formula & case & method & remark & result \\
\hline
Br-covered NiAl(110) at a coverage of 8.7 Br atoms/nm², starting from the clean surface & 0.92 nm² slab cell & r²SCAN+rVV10 & from a provisional projection & initial-state average ICOHP of the back bonds to Al left unbroken, for surface Ni that gains 1 added Br neighbors -1.56 eV; ⟨ICOHP⟩ of intact Ni–Al backbonds, after modification, surface Ni with 1 added Br -1.46 eV \\
F/Al(100) with 0.8 F atoms nm⁻² adsorbed on the originally clean surface & 1.27 nm² slab cell & r²SCAN+rVV10 & from a provisional projection & back-bond strength as mean ICOHP before modification, Al–Al bonds that stay intact at surface Al bonding to 1 added F -2.06 eV; post-modification mean ICOHP of surviving Al-Al back bonds at surface Al bonded to 1 added F -1.85 eV \\